First-principles data

According to phonons alone in r2SCAN, at 300 K, C15 Mg2La (#227) has a mean free path of electrons at 300 K in r2SCAN of 3.7 nm. According to phonons alone in r2SCAN, at 300 K, orthorhombic Sc3Ni2Si3 (scandium nickel silicide) (#63) has a mean free path of electrons at 300 K in r2SCAN of 7.2 nm. According to phonons alone in r2SCAN, at 300 K, monoclinic ordered W0.2Mo0.8 (#12) has a mean free path of electrons at 300 K in r2SCAN of 13.6 nm. At the phonons alone in r2SCAN, at 300 K level, CaCuAs2 (Pnma) shows a mean free path of electrons at 300 K in r2SCAN of 3.5 nm. According to phonons alone in r2SCAN, at 300 K, trigonal Zr-Tc-Zn compound Zr3Tc2Zn (#164) has a mean free path of electrons at 300 K in r2SCAN of 8.9 nm. At the phonons alone in r2SCAN, at 300 K level, monoclinic RhPd3Sb8 (rhodium palladium antimonide) (#10) shows a mean free path of electrons at 300 K in r2SCAN of 13.1 nm. At the phonons alone in r2SCAN, at 300 K level, orthorhombic MoCoB (molybdenum cobalt boride) (#62) shows a mean free path of electrons at 300 K in r2SCAN of 9.5 nm. According to phonons alone in r2SCAN, at 300 K, HfZrO (P21/c) has a mean free path of electrons at 300 K in r2SCAN of 7.3 nm. According to phonons alone in r2SCAN, at 300 K, orthorhombic Y-Cu-Ga compound Y3Cu2Ga3 (#63) has a mean free path of electrons at 300 K in r2SCAN of 4.2 nm. According to phonons alone in r2SCAN, at 300 K, cubic LiEr6S8 (lithium erbium sulfide) (#225) has a mean free path of electrons at 300 K in r2SCAN of 10.8 nm. According to phonons alone in r2SCAN, at 300 K, tetragonal Y4TaN5 (yttrium tantalum nitride) (#79) has a mean free path of electrons at 300 K in r2SCAN of 6.2 nm. At the phonons alone in r2SCAN, at 300 K level, orthorhombic Pr-Mg-Hg compound PrMg5Hg2 (#71) shows a mean free path of electrons at 300 K in r2SCAN of 11.5 nm. According to phonons alone in r2SCAN, at 300 K, ZrNbB3 (Cmcm) has a mean free path of electrons at 300 K in r2SCAN of 22.9 nm. At the phonons alone in r2SCAN, at 300 K level, V2ZnC (P63/mmc) shows a mean free path of electrons at 300 K in r2SCAN of 5.6 nm. At the phonons alone in r2SCAN, at 300 K level, tetragonal BaAuZn2Ge (barium gold zinc germanide) (#107) shows a mean free path of electrons at 300 K in r2SCAN of 8.0 nm. According to phonons alone in r2SCAN, at 300 K, tetragonal La2ZnO2 (lanthanum zinc oxide) (#139) has a mean free path of electrons at 300 K in r2SCAN of 4.4 nm.